Simulation summary

Compound	Space group	Functional	Result
Zr5Co	Cm	r²SCAN	average Bader volume of Zr 21.2 Å³; average Bader volume of Co 20.7 Å³
Rb6AlSb3	P21/m	r2SCAN+rVV10	n(Rb 4p) per atom summed over filled states 6.0; mean energy of the filled rubidium 4p states measured from the valence band edge -12.44 eV; n(Al 3p) per atom summed over filled states 2.1; n(Sb 5s) per atom summed over filled states 1.7; mean energy of the filled antimony 5s states measured from the valence band edge -8.23 eV; n(Sb 5p) per atom summed over filled states 4.5